First-principles data

Calculations on nickel cadmium antimonide (NiCdSb₄) [P2₁/c, no. 14] with WC yield an average volume per atom of 23.7 A^3/atom. Calculations on a neutral oxygen vacancy (next to 6 Mg) in magnesium zinc oxide (Mg₃ZnO₄) [R3̄m, no. 166] (32-atom cell, from the pure elements) with SevenNet-l3i5 (machine-learned potential) yield an E_form of 6.85 eV. Calculations on spinel MgFe₂O₄ with HSE06 (remark: not the ground state) yield a maximum local spin moment of 4.224 μ_B. In experiments on it, the ordered moment is 3.89 μB (spinel, for Fe, Fe3+ on tetrahedral A site, 14 mol% Mg on A sites, neutron diffraction). With optB88-vdW, we obtain for a (1 0 0) slab of hafnium zirconium titanium nitride (HfZr₂Ti₃N₆) [C2/m, no. 12] (14.0 Å film) (remark: doubtful: it includes the strain energy of another functional's geometry) a surface energy σ of 2.90 J m-2. Calculations on palladium platinum telluride (PdPtTe₂) [R3m, no. 160] with optB88-vdW yield an electronic DOS in a window of about ±0.4 eV centered on the Fermi energy of 0.486 states/eV per atom. Calculations on titanium chromium oxide (TiCrO₄) [Cmmm, no. 65] with PBE yield an electronic DOS in a window of about ±0.4 eV centered on the Fermi energy of 0.316 states/eV per atom, a spin polarization P close to the Fermi level of 99.94 % and a maximum local spin moment of 2.062 μ_B. Calculations on a (1 0 0) slab of Si₂CGe [Pmn2₁, no. 31] (6.7 Å film) with PBE yield a surface energy σ of 0.64 J m-2. With PBEsol+D3(BJ), we obtain for Sn₂SiGeO₈ [Pmmm, no. 47] a m_h* (harmonic average over directions) of 1.687 mₑ and a highest Γ-point phonon frequency of the simulation cell of 874.2 cm^-1. With LDA, we obtain for the (11-20) surface of Li2ZrMoO6 [R-3] (7.6 Å film) an electron affinity of 5.07 eV. With PBE, we obtain for the (11-20) surface of CaHfNP [R3m] (7.0 Å film) an ionization energy of 3.83 eV. With HSE06+D3(BJ), we obtain for GaAlN2 [R3m] a theoretical largest spacing between adjacent energy levels near the Fermi level of 3.884 eV and a theoretical E_LUMO − E_HOMO of 3.884 eV. With MACE-MPA-0 (machine-learned potential), we obtain for a (1 0 0) slab of Zr₃Ga₂ intermetallic [P4/mbm, no. 127] (10.9 Å film) a surface energy σ of 1.78 J m-2. With WC, we obtain for the (11-20) surface of Li2HfF6 [P-31m] (5.0 Å film) a theoretical lowest direct band-gap energy E_dir of 6.782 eV. Calculations on Sb₄S₃Te₂Se [Pm, no. 6] with HSE06@PBE yield a theoretical electronic band gap of 0.80 eV. Calculations on a (0 1 0) slab of Nb₂AsP [Imm2, no. 44] (3.4 Å film) with optB88-vdW yield an electron affinity of 5.06 eV. With r2SCAN, we obtain for a neutral Al-on-Ni antisite in Ni4CuAl5 [P4/m] (30-atom cell) an average outward relaxation of the first-neighbor shell around the defect of 0.117 Å and a largest host-atom relaxation distance of 0.126 Å. With r2SCAN, we obtain for antimony incorporated on the sulfur sublattice in Cd₄S₃Se [P4̄3m, no. 215] (1 in 12) a total magnetic moment per cell of 1 μ_B and a maximum local spin moment of 0.232 μ_B. With PBE+D3(BJ), we obtain for a 2D form of Sb₄SeTe₅ [P2/m, no. 10] (3 layers) (remark: doubtful: the gap is so narrow that the bands may be inverted) an average electron effective mass of 0.09 mₑ. With LDA, we obtain for a 2D form of 2H-WTe₂ [P6₃/mmc, no. 194] (4 layers) an electron affinity of 4.01 eV. Calculations on the neutral chlorine self-interstitial in tetragonal CsAuCl₃ perovskite (30-atom cell, from the pure elements) with r2SCAN (remark: doubtful: it includes the strain energy of another functional's geometry) yield an E_form of 1.00 eV. Calculations on copper magnesium cadmium phosphide (Cu₃MgCd₂P₄) [P4̄2m, no. 111] with LDA (remark: doubtful: it includes the strain energy of another functional's geometry) yield a Cu₃Cd₃P₄–Cu₃Mg₃P₄ mixing energy (P4̄3m endmembers as reference) of 1.452 meV per atom. With PBE, we obtain for zirconium titanium nitride (ZrTiN₂) [Pmmn, no. 59] an a-axis lattice constant of 3.130 Å, a lattice parameter b of 4.455 Å and a c-axis length of 6.265 Å. With PBEsol, we obtain for a neutral antimony vacancy in a sheet of BiSbSe₂Te (20-atom cell) (remark: doubtful) a work function φ of 5.57 eV. With PBEsol, we obtain for hafnium incorporated on the zirconium sublattice in zirconium ruthenium phosphide (ZrRuP) [Pnma, no. 62] (12.5% Hf) an electronic DOS in a window of about ±0.4 eV centered on the Fermi energy of 0.545 states/eV per atom.